DFT results

Task: estimate the HSE06-D3(BJ)//r2SCAN+rVV10 result for an inhibitor layer of butanethiol (bound by BuSH → C4H9S* + H*, opening a bond of the surface) on amorphous Si3N4 with 4.3 F and 4.3 NH per nm² (1.16 nm² cell) (remark: r2SCAN+rVV10 missed its lab check on layers' densities and losses; one patch of a glass that a learned potential made; sensitive to the site; the slab has a lower form; this layer may not form).
Answer: reaction energy per added molecule (from 0 to 0.9 per nm²) -1.76 eV, reaction energy per added molecule (from 0.9 to 1.7 per nm²) -1.19 eV and reaction energy per added molecule (from 1.7 to 2.6 per nm²) -0.34 eV

Task: estimate the PBEsol + Boltzmann transport with a constant mean free path result for the La-Cu-Pb compound LaCuPb (P6$_{3}$/mmc) (structure optimized with r2SCAN) (remark: the same calculation in r2SCAN missed its lab check; the mean Hall coefficient's sign depends on the scattering that is assumed; so anisotropic that a polycrystal's value can lie far from the mean).
Answer: ordinary weak-field Hall coefficient at 295 K (negative if electron-like) (field along a) -5.95 ×10⁻¹⁰ m³/C, ordinary weak-field Hall coefficient at 295 K (negative if electron-like) (field along c) -0.082 ×10⁻¹⁰ m³/C and ordinary weak-field Hall coefficient at 295 K (negative if electron-like) (averaged over directions) -4.00 ×10⁻¹⁰ m³/C